reaction Ru(acac)2(CO)2* + O* → Ru(CH3C(O)CHC(CH2)O)(acac)(CO)2* + OH* on Ru(10-15), acac: acetylacetonate by RPBE//rev-vdW-DF2 (remark: a lower path, on which other bonds change too, may exist) => activation energy relative to the separately adsorbed reactants 1.68 eV
the reaction MoO2(CH3)Br* + H* → MoO2Br* + CH4* on Mo(110) by rev-vdW-DF2 (remark: this method missed its lab check; only an estimate, as no saddle converged) => activation energy relative to the separately adsorbed reactants 1.66 eV